Bi2S2Se, ultrathin sheet / HSE / theoretical band-gap energy: 1.6 eV